Calculated properties

tetragonal Pb₂SSe (space group P4/nmm), biaxial ε∥ = -0.75%, (001) plane | WC (remark: doubtful: the gap is so narrow that the bands may be inverted) | electron effective mass 0.11 m_e
double perovskite Ca₂TiSiO₆, ε_biax = +4.5% in the (001) plane, all other strains zero | r²SCAN+D3(BJ) | electron effective mass 1.28 m_e